Task: estimate the r²SCAN result for MgGa12 in Im-3, no. 204.
Answer: computed bandgap energy 0.00 eV